DFT results

Task: estimate the r2SCAN+rVV10//rev-vdW-DF2 result for the reaction 7/2 RhSi(s) + [RhCl(PF3)2]2(g) → 7/3 Rh2P(s) + 5/6 RhP2(s) + 2 SiClF3(g) + 3/2 SiF4(g) (remark: this method missed its lab check, putting depositions too far uphill).
Answer: electronic reaction energy ΔEr -11.07 eV, ΔG at 200 °C with each gas at 1 bar -12.83 eV, ΔG at 300 °C with each gas at 1 bar -13.17 eV and ΔG at 400 °C with each gas at 1 bar -13.49 eV

Task: estimate the optB88-vdW//rev-vdW-DF2 result for the reaction Ru(CH3)Cp(CO)2(g) + 2 H2(g) → Ru(s) + 3 C2H4(g) + 2 CO(g) (remark: this method missed its lab check, putting depositions too far uphill).
Answer: electronic reaction energy ΔEr 1.91 eV, ΔG at 200 °C with each gas at 1 bar 0.30 eV, ΔG at 300 °C with each gas at 1 bar -0.06 eV and ΔG at 400 °C with each gas at 1 bar -0.40 eV

Task: estimate the optB88-vdW//rev-vdW-DF2 result for the reaction 1/2 [RhCl3]2(g) + 1/2 B2H6(g) → Rh(s) + BCl3(g) + 3/2 H2(g) (remark: this method missed its lab check, putting depositions too far uphill).
Answer: electronic reaction energy ΔEr -2.96 eV, ΔG at 200 °C with each gas at 1 bar -3.88 eV, ΔG at 300 °C with each gas at 1 bar -4.04 eV and ΔG at 400 °C with each gas at 1 bar -4.19 eV

Task: estimate the optB88-vdW//rev-vdW-DF2 result for the reaction 2 Ru(tmm)(CO)3(g) + 3 SiH4(g) → Ru2Si3(s) + 4 C2H2(g) + 6 CO(g) + 8 H2(g) (tmm: trimethylenemethane) (remark: this method missed its lab check, putting depositions too far uphill).
Answer: electronic reaction energy ΔEr 10.52 eV, ΔG at 200 °C with each gas at 1 bar 0.84 eV, ΔG at 300 °C with each gas at 1 bar -0.92 eV and ΔG at 400 °C with each gas at 1 bar -2.69 eV

Q: What does optB88-vdW//rev-vdW-DF2 give for the reaction MoCl4(g) + 2 HCHO(g) → Mo(s) + 2 CO(g) + 4 HCl(g) (remark: this method missed its lab check, putting depositions too far uphill)?
A: The electronic reaction energy ΔEr is 1.54 eV, the ΔG at 200 °C with each gas at 1 bar is -0.57 eV, the ΔG at 300 °C with each gas at 1 bar is -0.94 eV and the ΔG at 400 °C with each gas at 1 bar is -1.31 eV.

Task: estimate the optB88-vdW//rev-vdW-DF2 result for the reaction 2 [AlI3]2(g) + 1/2 [ScI3]2(g) + 6 H2(g) → Al3Sc(s) + AlI3(g) + 12 HI(g) (remark: this method missed its lab check, putting depositions too far uphill).
Answer: electronic reaction energy ΔEr 14.16 eV, ΔG at 200 °C with each gas at 1 bar 10.53 eV, ΔG at 300 °C with each gas at 1 bar 9.87 eV and ΔG at 400 °C with each gas at 1 bar 9.22 eV

Task: estimate the r2SCAN+rVV10//rev-vdW-DF2 result for the reaction 2 RuAl(s) + Al(CH3)3(g) → Ru2Al3(s) + 3/4 C(s) + 9/4 CH4(g) (remark: this method missed its lab check, putting depositions too far uphill).
Answer: electronic reaction energy ΔEr -2.29 eV, ΔG at 200 °C with each gas at 1 bar -2.58 eV, ΔG at 300 °C with each gas at 1 bar -2.64 eV and ΔG at 400 °C with each gas at 1 bar -2.70 eV

Q: What does r2SCAN+rVV10//rev-vdW-DF2 give for the reaction Ni(iPr-dad)2(g) + 6 SiH2Cl2(g) → NiSi2(s) + iPr-dad(g) + 4 SiHCl3(g) + CH3CHCH2(g) + CH2CCH2(g) + 2 HCN(g) + 6 H2(g) (iPr-dad: 1,4-diisopropyl-1,4-diazabutadiene) (remark: this method missed its lab check, putting depositions too far uphill)?
A: The electronic reaction energy ΔEr is 5.46 eV, the ΔG at 200 °C with each gas at 1 bar is -0.92 eV, the ΔG at 300 °C with each gas at 1 bar is -2.04 eV and the ΔG at 400 °C with each gas at 1 bar is -3.17 eV.